crystal, space group, case, functional, atomic volume [Å3/atom]
tetragonal GeMn3Ni4, No. 123, -, r2SCAN, 12.3
monoclinic MgSc3Si, No. 14, -, r2SCAN, 21.9
monoclinic Ga3LaO6, No. 5, no spin, r2SCAN, 12.1
monoclinic BaHfNi2O6, No. 12, -, r²SCAN+U, 13.1
tetragonal Al6Ge, No. 115, -, r2SCAN, 17.0
tetragonal AuFePd2, No. 139, -, r2SCAN, 15.0
triclinic Ga2TaTe5, No. 2, -, r²SCAN+rVV10, 31.0
orthorhombic CrMgN2, No. 33, -, r2SCAN, 11.7
cubic CGa2Nb4, No. 227, -, r2SCAN, 15.2
monoclinic CaFe2Ge2, No. 12, -, r2SCAN, 17.1
triclinic Ag3Co3Sb4, No. 1, -, r²SCAN+rVV10, 17.9
Ru3O8, P21/c, -, r2SCAN, 10.7
monoclinic As3GaNi3, No. 8, -, r²SCAN+rVV10, 14.6
monoclinic HfN4Ti2, No. 12, -, r2SCAN, 11.6
tetragonal InMn8Mo3, No. 115, -, r2SCAN, 14.4
rhombohedral CoCuO2, No. 166, -, r²SCAN+U, 9.8
orthorhombic HgMgSe2, No. 31, -, r²SCAN+rVV10, 27.4
orthorhombic KLaO6Re2, No. 31, -, HSE06, 12.4
TaFeB, Pnma, -, r2SCAN, 11.1
Al2RhSe5, P21/c, -, r²SCAN+rVV10, 21.6
tetragonal BiCo2Pd, No. 129, -, r²SCAN+rVV10, 17.6
LaInGa2O6, C2/c, -, r²SCAN+rVV10, 13.2
Mn5ZnN2, Cmmm, -, r2SCAN, 12.0
orthorhombic In2MoO6, No. 19, -, r2SCAN, 12.3